DFT results

[GGA-PBEsol] triclinic RbScGeBr3Cl3 (#1): Voigt–Reuss–Hill shear modulus = 4.66 GPa, E_VRH = 12.62 GPa, largest normal-mode wavenumber at the simulation cell's Brillouin-zone center = 296.7 1/cm, energy relative to the composition-weighted average of RbScGeCl6 and RbScGeBr6 in their P312 forms = -0.757 meV atom⁻¹, Poisson's ratio ν_H in the Hill approximation = 0.352, longitudinal wave velocity of the polycrystalline aggregate = 2.579 km/s